DFT results

- Ge$_2$N$_2$O (#8), As$_\text{Ge}$, 1 of 12 replaced: PET-OMat-S (machine-learned potential) substitution energy 2.4 eV